| Crystal | Space group | Case | Functional | Remark | Result |
|---|---|---|---|---|---|
| Ca2ZrPdO6 | Fm-3m | - | CAM-B3LYP | - | calculated direct band gap 6.551 eV |
| hexagonal Pb3Pd2 | P6_3/mmc, No. 194 | - | HSE | - | calculated electronic band gap 0.00 eV |
| HfPd6Al | Amm2 | - | HSE | - | mean atomic volume 15.2 Å³ per atom |
| orthorhombic Cr3O3S2Sr2 | Pbam, No. 55 | - | GGA-PBEsol | - | mean atomic volume 14.8 Å³ per atom |
| tetragonal ReTa2 | I4/mmm, No. 139 | - | HSE | - | wavenumber of the lowest-lying optical phonon at the Brillouin zone centre (negative if imaginary) 161.5 1/cm |
| rhombohedral N9Sb | R-3, No. 148 | 1 GPa | r2SCAN+D3(BJ) | - | mean atomic volume 13.4 Å³ per atom |
| BaCaAl2Bi4 | Imma | - | GGA-PBEsol | - | enthalpy of formation -0.37 eV per atom |
| Ga2Al2N3P | R3m | +1% biaxial strain in the (0001) plane, other dimensions held | r²SCAN | - | mean nearest-neighbour distance 1.988 Å; shortest N–neighbor distance in the first coordination shell 1.896 Å; longest N–X distance (X = first-shell neighbor) 2.011 Å |
| orthorhombic ordered Al0.625Ga0.375N | C222, No. 21 | - | TASK | doubtful | harmonic mean of the directional hole effective masses 0.592 m0 |
| NaCl-type cobalt mononitride | - | - | LAK | - | density of electronic states g(E) within roughly 0.4 eV on either side of the Fermi level 0.584 states/eV per atom |
| rhombohedral Hf3In2 | R-3m, No. 166 | - | r2SCAN-L | doubtful: it includes the strain energy of another functional's geometry | enthalpy of formation -0.08 eV per atom |
| C4H10Br2CuN10 | P-1 | at 8 GPa | HSEsol | - | calculated electronic band gap 2.81 eV |
| monoclinic ClMoO3Rb | P2_1/m, No. 11 | - | HSE12 | - | calculated electronic band gap 1.13 eV |
| rhombohedral GaNiO6Si2 | R3, No. 146 | R3 ordering, 23% unlike pairs | GGA-PBEsol | doubtful: the cell isn't fully relaxed | maximum site-projected spin moment 1.484 Bohr magnetons; energy relative to the R3 ordering with 100% unlike pairs -0.977 meV per atom |
| rhombohedral CdTe7Zn6 | R3m, No. 160 | - | Stillinger-Weber (force field) | - | polycrystalline shear modulus in the Voigt-Reuss-Hill approximation 20.25 GPa; aggregate Young's modulus Y (VRH) 53.56 GPa; C11 81.79 GPa; C12 37.69 GPa; C13 33.99 GPa; C33 78.48 GPa |
| monoclinic CrHfN3Nb | C2, No. 5 | - | r²SCAN | - | net spin moment 0.40 μB/atom |
| trigonal Ga2MnRh3 | P-3m1, No. 164 | moments aligned in the same direction | GGA-PBEsol | - | cell parameter a 4.229 Å; unit cell dimension c 5.189 Å; D_calc 10.40 g/cc; mean nearest-neighbour distance 2.566 Å |
| rhombohedral Mo3O8Ta | R-3, No. 148 | - | HSE | doubtful: the result may have an error that comes from the set-up or the analysis | maximum site-projected spin moment 1.591 Bohr magnetons |
| trigonal Mo2S2SeTe | P3m1, No. 156 | -2% biaxial strain parallel to (0001) | GW (G₀W₀@PBE) | - | calculated electronic band gap 1.10 eV |
| rhombohedral Ni2PtSc4Sn | R-3m, No. 166 | - | HSE | - | density of electronic states g(E) within roughly 0.2 eV on either side of the Fermi level 0.507 states/eV per atom |
| TiCo2NiSi5 | P3m1 | - | r²SCAN | - | cell parameter a 3.815 Å; unit cell dimension c 9.406 Å; D_calc 5.109 g/cc; mean nearest-neighbour distance 2.310 Å; shortest Ni–neighbor distance in the first coordination shell 2.322 Å; longest Ni–X distance (X = first-shell neighbor) 2.496 Å |
| TiAlCu3 | R-3m | R-3m order with 37% unlike pairs | EAM (force field) | - | mean atomic volume 14.2 Å³ per atom |
| monoclinic C4H10Cl2N10Zn | C2/c, No. 15 | 16 GPa | HSE | doubtful | harmonic mean of the directional hole effective masses 2.284 m0 |
| orthorhombic AgAuBr6Cs8 | Immm, No. 71 | - | r2SCAN+rVV10 | - | calculated direct band gap 2.476 eV |
| CrTa4NbB6 | P2/m | on the lattice of CrTa4NbC6 | HSE | - | calculated electronic band gap 0.00 eV |
| orthorhombic CaCo2SiY | Imm2, No. 44 | - | MACE-MPA-0 (machine-learned potential) | doubtful: it relaxed to a cell whose proportions differ from the given one's by over 8% | polycrystalline shear modulus in the Voigt-Reuss-Hill approximation 39.21 GPa; aggregate Young's modulus Y (VRH) 101.9 GPa; Hill-averaged Poisson ratio 0.299; polycrystalline P-wave velocity 5.158 km s⁻¹; polycrystalline transverse sound velocity 2.763 km s⁻¹; elastic Debye temperature θ_D 352.0 K |
| monoclinic Se3SnTeZr | Pm, No. 6 | - | DFT-LDA | - | density of electronic states g(E) within roughly 0.2 eV on either side of the Fermi level 0.198 states/eV per atom |
| orthorhombic Fe3GaN | Cmcm, No. 63 | - | PBEsol+DMFT | - | largest persistent d-electron local moment in the paramagnet 1.708 Bohr magnetons; largest instantaneous d-shell moment m_inst 2.296 Bohr magnetons; quasiparticle mass renormalization 3.482 |
| orthorhombic silver(III) oxide (Ag2O3) | Fdd2, No. 43 | -1% biaxial strain parallel to (100) | GW (G₀W₀@HSE06) | - | calculated direct band gap 2.033 eV |
| orthorhombic Cl2H5N | Imm2, No. 44 | under +1.8% shear between [010] and [001] | r2SCAN+D3(BJ) | - | calculated direct band gap 6.194 eV |
| orthorhombic AlGeHf | Cmcm, No. 63 | - | HSE | doubtful: it includes the strain energy of another functional's geometry | enthalpy of formation -0.49 eV per atom |
| sulvanite-type Cu3NbTe4 | - | - | SCAN | doubtful: it includes the strain energy of another functional's geometry | enthalpy of formation -0.08 eV per atom |